2H-CdI2 [P-3m1] by PBE → m$_{e}$* 0.45 m₀
RuPt$_{3}$ [Imm2] by LDA (remark: doubtful: it includes the strain energy of another functional's geometry) → mixing enthalpy (reference states: Ru and Pt, both in space group P63/mmc) 52.36 meV per atom
HfSSe [P$\bar{3}$m1], neutral vacancy on the S sublattice (V$_\text{S}$), supercell of 24 atoms by LDA (remark: doubtful: the moment doesn't fit the electron count, so bands are partly filled on this k-mesh) → total magnetization of the cell 1.488 Bohr magnetons, maximum site-projected spin moment 0.176 Bohr magnetons
SnGe$_{2}$S$_{3}$Se$_{3}$ [P31m], two-dimensional crystal, 2 layers thick by HSE06@PBE (remark: doubtful) → E$_{vac}$ − E$_{VBM}$ 6.04 eV
Ga$_{2}$AlP$_{2}$As [P3m1] by PW91 → directionally averaged hole effective mass (harmonic mean) 0.193 m₀
VF$_{4}$ [P2$_{1}$/c], two-dimensional crystal, 1L by r2SCAN+D3(BJ) → maximum site-projected spin moment 1.010 Bohr magnetons
ordered Hf$_{0.5}$Ti$_{0.5}$VZn$_{6}$ [I4/mmm] by PET-MAD-S 1.6 (machine-learned potential) → ΔH$_{f}$ -0.17 eV/atom
theta-Al$_{2}$O$_{3}$, (001) facet, 21.9-Å-thick slab by r2SCAN+D4 (remark: doubtful: it includes the strain energy of another functional's geometry) → γ$_{surf}$ 1.90 J/m² [measured: Al2O3 (phase not stated): mean surface energy = 0.905 J/m² (face)]
PbSnSeTe [R3m], (11$\bar{2}$0) facet, 4.4-Å-thick slab by PBEsol → E$_{vac}$ − E$_{CBM}$ 3.61 eV
Ag$_{3}$Al$_{4}$ [R3m] by EAM (force field) (remark: doubtful: it relaxed to a cell whose proportions differ from the given one's by over 8%) → bulk modulus 97 GPa
ordered Mg$_{0.5}$Zn$_{0.5}$Rh$_{2}$O$_{4}$ [F$\bar{4}$3m] by WC → theoretical max. energy gap near E$_{F}$ 0.816 eV, theoretical HOMO-LUMO energy gap ΔE$_{HL}$ 0.816 eV
NbW$_{2}$MoSe$_{8}$ [Pmm2], neutral vacancy on the W sublattice (V$_\text{W}$) (site 1 of 2), supercell of 24 atoms by GFN1-xTB (tight binding) → electronic DOS in a window of about ±0.4 eV centered on the Fermi energy 0.777 states/eV per atom
ordered Sn$_{0.5}$Si$_{1.5}$GeC [Pmm2], Sb-for-Ge substitution (Sb$_\text{Ge}$) (2-fold site), 1 in every 8, with +3% equibiaxial strain parallel to (001) in the ordered crystal's frame by r2SCAN → electronic DOS in a window of about ±0.4 eV centered on the Fermi energy 0.207 states/eV per atom
ordered Zr$_{1.5}$Ti$_{0.5}$N [Amm2], (010) facet, 11.5-Å-thick slab by PBE → vacuum work function 3.35 eV
ZrTiVN$_{3}$ [P3m1] by MACE-MPA-0 (machine-learned potential) → lowest zone-center optical phonon frequency (negative if imaginary) 111.6 cm⁻¹
delta-Ni2Al3 [P-3m1] by PBE → ΔH$_{f}$ -0.62 eV/atom [measured: formation enthalpy = -282.4 kJ/mol (hexagonal, 298 K)]
BeCd$_{3}$S$_{2}$Se$_{2}$ [P3m1], neutral vacancy on the Cd sublattice (V$_\text{Cd}$) (next to 4 Se), supercell of 32 atoms by PBEsol → theoretical max. energy gap near E$_{F}$ 1.158 eV, theoretical HOMO-LUMO energy gap ΔE$_{HL}$ 0.000 eV
TaTi$_{3}$Si$_{4}$ [Pmmm], Sn-for-Ta substitution (Sn$_\text{Ta}$), substituted fraction x = 1/4 by PET-OMat-S (machine-learned potential) → substitution energy E$_{sub}$ 1.75 eV
ScInO3 [R3c], (11-20) surface, 10.8 Å film by r2SCAN → γ$_{surf}$ 1.56 J/m²
ordered Sc$_{0.5}$Al$_{0.5}$N [I4$_{1}$/amd], (001) facet, 6.3-Å-thick slab by LAK → E$_{vac}$ − E$_{VBM}$ 3.98 eV
HfSn$_{3}$O$_{8}$ [C2/m], N-for-O substitution (N$_\text{O}$) (site 3 of 3), substituted fraction x = 1/16 by HSE06@PBE → theoretical HOMO-LUMO energy gap ΔE$_{HL}$ 3.090 eV, total magnetization of the cell 1 Bohr magnetons, maximum site-projected spin moment 0.305 Bohr magnetons
InGaSb2 [P3m1], (11-20) surface, 9.1 Å film by PET-OMat-S (machine-learned potential) → γ$_{surf}$ 0.32 J/m²
Ta$_{5}$NbO$_{15}$ [P1] by r2SCAN → mass per unit volume 7.652 g/cc, ⟨d$_{NN}$⟩ 1.930 Å, unit-cell parameter a 6.975 Å, unit-cell parameter b 7.152 Å, unit-cell parameter c 7.228 Å, average distance d$_{avg}$ from Ta to the 5 nearest atoms 1.973 Å
LaH$_{2}$, thin (111)-oriented layer, approximately 10 Å thick, with I on the outermost H sites by PBE → vacuum work function 4.13 eV
L12 Pd3Fe [Pm-3m], (111) surface, 11.2 Å film by LDA → theoretical bandgap energy 0.00 eV [measured: bulk Pd3Fe (Pm-3m): band gap = 0 eV (a metal, no gap)]
HfTi$_{2}$N$_{3}$ [Immm], (001) facet, 18.3-Å-thick slab by PBEsol → ⟨d$_{NN}$⟩ 2.107 Å, film thickness t from the outermost nuclear positions 16.73 Å, shortest nearest-neighbor distance 2.006 Å
rutile-type CrO$_{2}$ by revPBE (remark: doubtful: the average over energy may be far from the value at the Fermi level itself, and can even change the other way) → spin polarization near the Fermi level 99.55 %
TaAs [I4$_{1}$md], (110) facet, 4.9-Å-thick slab by HSE06 (remark: doubtful) → vacuum work function 4.56 eV
TaSn$_{2}$S$_{3}$Se$_{3}$ [Cm] by LDA → electronic DOS in a window of about ±0.2 eV centered on the Fermi energy 0.225 states/eV per atom
Cr$_{3}$Mo$_{3}$Si$_{2}$ [R32] by LDA → electronic DOS in a window of about ±0.4 eV centered on the Fermi energy 0.653 states/eV per atom
ordered NiGe$_{0.5}$Si$_{0.5}$ [P2$_{1}$], (001) facet, 9.2-Å-thick slab by PBE → theoretical bandgap energy 0.00 eV
ordered InTe$_{0.5}$Se$_{0.5}$ [R3m], two-dimensional crystal, 1L by PBE+D3(BJ) (remark: doubtful) → E$_{vac}$ − E$_{VBM}$ 5.30 eV